Simulation summary

* rearranged surface-fluorinated rutile TiO2(110) slab (terminal F_t and bridging F_br) with HF adsorbed at an areal density of 7.0 nm⁻², surface unit cell of 1.15 nm²: r²SCAN+rVV10 (remark: a rebuilt layer, which a real surface needn't reach; from a provisional projection; sensitive to the slab's thickness) avg. ICOHP(Ti–O) before modification (intact back bonds, lifted surface Ti bound to 2 added F) -5.23 eV, mean ICOHP after surface treatment for the intact titanium–oxygen back bonds of a lifted surface Ti attached to 2 added F -2.75 eV
* hydroxylated (-111) surface of monoclinic HfO2 (2.3 μ1-OH and 2.3 bridging OH per nm²) with 4.6 HCl per nm² adsorbed, surface unit cell of 1.31 nm²: r²SCAN+rVV10 (remark: from a provisional projection) mean ICOHP of the intact Hf–O back bonds before modification, for surface Hf bonded to 1 Cl of the added atoms -4.82 eV, mean ICOHP of the intact Hf–O back bonds after modification, for surface Hf bonded to 1 added Cl -4.40 eV
* rearranged form of α-cristobalite SiO2(101) with NH2, after replacing 4.9 NH2 per nm² by Cl, surface unit cell of 1.63 nm²: r²SCAN+rVV10 (remark: from a provisional projection; the surface is metastable, as it has a lower form) mean ICOHP of the intact Si–O back bonds before modification, for surface Si bonded to 1 Cl of the added atoms -8.89 eV, mean ICOHP of the intact Si–O back bonds after modification, for surface Si bonded to 1 added Cl -8.83 eV
* a-InGaZnO4 with surface OH (rearranged structure) after OH → Br exchange at 3.4 sites/nm², surface unit cell of 1.16 nm²: r²SCAN+rVV10 (remark: a rebuilt layer, which a real surface needn't reach; from a provisional projection; one patch of a glass that a learned potential made) mean ICOHP of the intact Zn–O back bonds before modification, for surface Zn bonded to 1 Br of the added atoms -1.65 eV, mean ICOHP of the intact Zn–O back bonds after modification, for surface Zn bonded to 1 added Br -1.77 eV
* restructured amorphous Ta2O5 surface bearing OH groups following uptake of 0.8 HF per nm², surface unit cell of 1.27 nm²: r²SCAN+rVV10 (remark: from a provisional projection; one patch of a glass that a learned potential made) mean ICOHP of the intact Ta–O back bonds before modification, for surface Ta bonded to 1 F of the added atoms -6.71 eV, mean ICOHP of the intact Ta–O back bonds after modification, for surface Ta bonded to 1 added F -5.64 eV
* rearranged F-containing amorphous Al2O3 after adsorption of 7.2 HF/nm², surface unit cell of 1.11 nm²: r²SCAN+rVV10 (remark: a rebuilt layer, which a real surface needn't reach; from a provisional projection; one patch of a glass that a learned potential made) mean ICOHP of the intact Al–O back bonds before modification, for surface Al bonded to 1 F of the added atoms -5.45 eV, mean ICOHP of the intact Al–O back bonds after modification, for surface Al bonded to 1 added F -5.53 eV
* hydroxylated rutile SnO2(110), with 4.7 terminal OH and 4.7 bridging OH per nm², after replacing 0.8 OH per nm² by Cl, surface unit cell of 1.29 nm²: r²SCAN+rVV10 (remark: from a provisional projection; sensitive to the slab's thickness) mean ICOHP of the intact Sn–O back bonds before modification, for surface Sn bonded to 1 Cl of the added atoms -4.54 eV, mean ICOHP of the intact Sn–O back bonds after modification, for surface Sn bonded to 1 added Cl -4.57 eV
* hydroxylated β-Ga2O3(010) surface (5.8 terminal OH nm⁻², 5.8 bridging OH nm⁻²) after substitution of Br for 5.8 OH nm⁻², surface unit cell of 1.37 nm²: r²SCAN+rVV10 (remark: from a provisional projection) mean ICOHP of the intact Ga–O back bonds before modification, for surface Ga bonded to 1 Br of the added atoms -5.33 eV, mean ICOHP of the intact Ga–O back bonds after modification, for surface Ga bonded to 1 added Br -5.33 eV
* initially bare bixbyite In2O3(111), after replacing 5.1 O per nm² by S, surface unit cell of 1.78 nm²: r²SCAN+rVV10 (remark: from a provisional projection) mean ICOHP of the intact In–O back bonds before modification, for surface In bonded to 2 S of the added atoms -3.26 eV, mean ICOHP of the intact In–O back bonds after modification, for surface In bonded to 2 added S -3.40 eV
* HCl-adsorbed hydroxylated hexagonal La2O3(0001) (5.0 HCl nm⁻², rearranged OH termination), surface unit cell of 1.20 nm²: r²SCAN+rVV10 (remark: a rebuilt layer, which a real surface needn't reach; from a provisional projection) mean ICOHP of the intact La–O back bonds before modification, for surface La bonded to 2 Cl of the added atoms -2.80 eV, mean ICOHP of the intact La–O back bonds after modification, for surface La bonded to 2 added Cl -3.13 eV
* initially bare wurtzite-structure ZnO(10-10) in which each of 8.9 O per nm² has been replaced by 2 F, surface unit cell of 1.34 nm²: r²SCAN+rVV10 (remark: from a provisional projection) mean ICOHP of the intact Zn–O back bonds before modification, for surface Zn bonded to 1 F of the added atoms -2.14 eV, mean ICOHP of the intact Zn–O back bonds after modification, for surface Zn bonded to 1 added F -2.14 eV
* initially clean monoclinic ZrO2(-111) with 6.8 HBr per nm² adsorbed, surface unit cell of 1.33 nm²: r²SCAN+rVV10 (remark: a rebuilt layer, which a real surface needn't reach; from a provisional projection) mean ICOHP of the intact Zr–O back bonds before modification, for surface Zr bonded to 1 Br of the added atoms -3.89 eV, mean ICOHP of the intact Zr–O back bonds after modification, for surface Zr bonded to 1 added Br -4.11 eV
* hydroxylated (111) surface of MgO bearing 13.1 bridging OH groups per nm², following replacement of 9.8 of these groups per nm² with chlorine, surface unit cell of 0.92 nm²: r²SCAN+rVV10 (remark: a rebuilt layer, which a real surface needn't reach; from a provisional projection; this coverage is unstable against its neighbours, or a lower structure was missed) mean ICOHP of the intact Mg–O back bonds before modification, for surface Mg bonded to 1 Cl of the added atoms -1.40 eV, mean ICOHP of the intact Mg–O back bonds after modification, for surface Mg bonded to 1 added Cl -1.46 eV